First-principles data

formula; system; method; remark; result
bilayer of α-In2Se3-type Ga2S3 (fourfold side up) on α-In2Se3-type Ga2S3 (fourfold side down) sliding from AbBcA BcAaB to AbBcA CaBbC stacking; site order: bottom to top, uppercase = anion; rev-vdW-DF2; not checked against measurements; peak interlayer shear stress (out of AbBcA BcAaB stacking) 390 MPa
bilayer of GaSe-type GaInS2 (S-Ga-In-S from the bottom) on ZrS2 sliding from AbC AbbA to AbC BccB stacking; anion positions in capital letters, lowest plane first, strained to remove the lattice mismatch; r²SCAN+rVV10; "not checked against measurements; the shear stress is rough"; peak interlayer shear stress (out of AbC AbbA stacking) 389 MPa
bilayer of GaSe-type Ga2SSe (Se-Ga-Ga-S from the bottom) on GaS sliding from AbbA BccB to AbbA CaaC stacking; anion positions in capital letters, lowest plane first, strained to remove the lattice mismatch; DFT-LDA; not checked against measurements; peak interlayer shear stress (out of AbbA CaaC stacking) 315 MPa
untwisted (0°) bilayer GaS under in-plane interlayer translation from AbbA BccB to AbbA CaaC; strain: -4% biaxial, stacking order: bottom → top, anions: uppercase; r²SCAN+rVV10; "not checked against measurements; the shear stress is rough"; maximum interlayer shear stress 263 MPa
parallel-oriented MoS2 bilayer during a lateral shift of its top layer from AbA BcB to AbA CaC stacking; site order: bottom to top, uppercase = anion; rev-vdW-DF2; not checked against measurements; maximum interlayer shear stress 518 MPa